Computed values

The (0001) surface plane of In2Te (space group P-3m1, No. 164) (d_slab = 11.0 Å) was studied in WC (remark: doubtful), where its E_vac − E_F equals 3.5 eV. The (010) surface plane of PtMoHf2Si2 (space group Pmc21, No. 26) (d_slab = 15.4 Å) was studied in r2SCAN+SOC, where its surface energy σ equals 2.4 J/m2. A neutral S-site vacancy (next to 3 Mo) in a sheet of Mo2WTa2S10 (30-atom cell, μ_i = μ_i(pure element)) was studied in DFT (r2SCAN), where its formation energy equals 3.0 eV. Within PET-MAD-S 1.6 (machine-learned potential), Al6Ga4PdAgLi6 (space group P-62m, No. 189) is found to have a bulk elastic modulus of 63 GPa.